First-principles data

1. aqueous species MoO₃(C₆H₄O₂)²⁻, distorted trigonal bipyramidal, singlet, ligand bound by 2 phenolic O; ligand, in any protonation state: catecholate: ωB97M-V/SMD//B3LYP-D4 with no outer waters highest occupied orbital eigenvalue ε_H -7.387 eV, LUMO energy (may be a diffuse state) 1.021 eV, solvation energy from a continuum solvent model -808.6 kJ mol⁻¹, μ (center-of-mass origin) 10.47 D
2. a-HfO₂ with 6.7 OH/nm², reaction O-HfCl3* + H2O → O-HfCl2(OH)* + HCl (co-reactant's ligand exchange; following O-H* + HfCl4 → O-HfCl3* + HCl; the grafted Hf is bonded to one O and one OH of the surface), surface cell area 1.19 nm²: RPBE//r2SCAN+rVV10 (remark: r2SCAN+rVV10 missed its lab check on barriers; one patch of a glass that a learned potential made; the barrier may be largely the molecule's release from another site) energy barrier measured from the adsorbed state 0.62 eV, TS energy vs. separated reactants 0.28 eV, reverse activation barrier with an intermediate as starting state 0.23 eV, overall kinetic barrier for reaction and desorption (largest cumulative climb between any state and a later one) 0.73 eV
3. BN (F-43m), interstitial Na: r2SCAN with HSE06 band edges (remark: the carriers may be the host's own; a lower state may be missing; such peaks were too low in GaN) emission peak energy for radiative hole capture in charge state 0 3.13 eV
4. H-loss channel forming GeH₂(SiH₃)⁻ in DEA to gaseous GeH₃(SiH₃): r2SCAN-D4//ωB97X-D3(BJ) (remark: not checked against measurements) thermochemical threshold at 0 K 1.40 eV
5. gaseous AlMe2(OMe), name: methoxodimethylaluminium: ωB97X-D3(BJ) zero-point energy 3.092 eV
6. amorphous Al2O3 on amorphous SiO2, Al atom (bonded to 4 O at 1.73 to 1.78 Å; 4.8 Å from the defect's centre; 0.9 Å into the amorphous Al2O3 from the interface) at interstitial H (charge -1; 0.5 Å into the amorphous Al2O3 from the interface) in a stack: HSE06 ΔSCF (remark: atoms' shifts narrowly missed their lab check; one small model of the interface; includes a wider rearrangement of the stack; the frozen core made Al's shifts 12% off in test molecules; not converged with the cell's size) core-level shift (CLS) of Al 2p from its mean binding energy inside the pristine (defect-free) amorphous Al₂O₃ -0.75 eV
7. AB-type thermal ALD of NiAl (A = Ni(acac)2, B = Al(C₂H₅)₃) on mixed Al/Ni-terminated NiAl(110), doses: 10 Pa for 2 s then 100 Pa for 10 s, with 5 s purges, acac: acetylacetonate: a mean-field microkinetic model on r2SCAN+rVV10//rev-vdW-DF2 (worse than guessing on published processes) (remark: this model missed its lab check; the model has no sink for the precursor's carbon, so any that stays limits growth; no growth of NiAl, with solid Al2O3 favoured; that may be false, as this functional puts deposition too far uphill; not yet steady) net growth per cycle (GPC) of Al at 100 °C 0.00 atoms/nm², net growth per cycle (GPC) of Ni at 100 °C 0.00 atoms/nm², net growth per cycle (GPC) of Al at 300 °C 0.0078 atoms/nm², net growth per cycle (GPC) of Ni at 300 °C 0.00 atoms/nm², net growth per cycle (GPC) of Al at 400 °C 0.061 atoms/nm², net growth per cycle (GPC) of Ni at 400 °C 0.00 atoms/nm²
8. He + Lu system (two neutral atoms in free space), lowest-lying state found, measured from the free-atom dissociation limit: scalar-relativistic MP2 (remark: not checked against measurements; less sure, as one determinant describes the pair poorly) interaction energy at a separation of 1.8 Å 1.370 eV, interaction energy at a separation of 2 Å 0.984 eV, interaction energy at a separation of 2.2 Å 0.729 eV, interaction energy at a separation of 2.4 Å 0.514 eV, interaction energy at a separation of 2.6 Å 0.356 eV, interaction energy at a separation of 2.8 Å 0.240 eV
9. substitutional Si on the W site in amorphous W₃₆Si₁₄N₅₀, site-averaged: r²SCAN (remark: not checked against measurements; a learned potential made the glass; some hops end in hardly any well; the glass settled further at some sites; sites were chosen for an easy hop of the host's atom) vacancy-mediated migration barrier into an adjacent W vacancy 1.02 eV
10. adsorbed cyclic CH(SiH₂)CHCHCHCH on the CoSi₂(110) surface exposing both Co and Si: rev-vdW-DF2 longest C-C bond length in the adsorbate 1.56 Å
11. Ti-substituted Pca2₁ ZrO₂, 12.5% of cation sites, unstressed, one Zr₂₈Ti₄O₆₄ special quasi-random structure, single-domain, long axis labelled 1, positive 3 along the polarization relative to the fluorite parent phase: HSE06 (remark: not checked against measurements) elastic stiffness coefficient c44 (Voigt notation) 80 GPa, elastic stiffness coefficient c55 (Voigt notation) 40 GPa, elastic stiffness coefficient c66 (Voigt notation) 95 GPa
12. amorphous In-Ga-Zn-O (In:Ga:Zn = 1:3:2), O atom (neighbours Ga at 1.85 Å (which has 4 O), Ga at 1.88 Å (4 O), In at 2.12 Å (5 O); 3.12 Å from the defect) at an O vacancy (charge +2; the missing O was bonded to 1 In and 2 Ga; nearest metals Ga at 2.2 Å, In at 2.6 Å, Ga at 3.0 Å, Zn at 3.4 Å and In at 3.5 Å), broadening of 1 eV, energy axis shifted so the ZnO peak matches experiment: r2SCAN with half a core hole (remark: such values missed their lab check; a learned potential made the glass; includes a lasting rearrangement of the glass) O K-edge absorption threshold (taken at a cross-section of 0.25 Mb) 532.07 eV, intensity-weighted mean energy of the O K-edge absorption (528–548 eV) 539.16 eV, O K-edge XAS peak position (1st of 4 peaks) 535.3 eV, hν at the 2nd of 4 O K-edge absorption maxima 537.3 eV, O K-edge absorption peak energy (3rd of 4 peaks) 539.3 eV, O K-edge NEXAFS peak position (4th of 4) 544.7 eV
13. elementary step Al(C₂H₅)₃* → Al(C₂H₅)₂* + C₂H₅* on CoAl(110) with mixed Al/Co termination: r2SCAN+rVV10//rev-vdW-DF2 (remark: the same calculation in rev-vdW-DF2 missed its lab check; no saddle, as the path falls straight to the products; the slab's lower magnetic state isn't used; the top lies below the separated reactants or products) peak energy of the proposed reaction pathway with respect to the adsorbed reactant -0.13 eV, E_max of the proposed path vs. gas-phase reactant -2.02 eV
14. gaseous InH2(NH3), name: amminedihydridoindium: ωB97M-V//ωB97X-D3(BJ) (remark: not checked against measurements) IE_v 6.52 eV, adiabatic ionisation energy 5.58 eV, EA (vertical) 0.27 eV, adiabatic electron affinity EA_ad (anion fragments into a weakly bound complex) 1.02 eV, vertical detachment energy of the anion (weakly bound fragments) 1.91 eV
15. otherwise clean Ge(001)-2×1, strained by +1.5% in its plane, reaction Cl* + H* → HCl(g) (recombinative desorption) at the two atoms of one dimer (Ge-Cl and Ge-H), 2.64 nm² cell: r2SCAN+rVV10 (remark: this method missed its lab check on barriers) E_act 1.64 eV, E_a,rev (from adsorbed products) 0.00 eV, overall kinetic barrier for reaction and desorption (largest cumulative climb between any state and a later one) 1.97 eV
16. Ru_5 cluster on the clean wurtzite ZnO(101̄0) surface, lowest total energy among the structures sampled, no cluster-surface reaction: r2SCAN+rVV10 (remark: this method missed its lab check) energy per metal atom referenced to the bulk phase of the metal 2.51 eV, E_b = (E_slab + n E_atom − E_cluster/slab)/n 4.16 eV